* TaLaSi₃, film with its surfaces parallel to the (112̄0) planes, about 9 Å thick (on the ordered crystal's own axes): DFT (PBEsol) work function 4.39 eV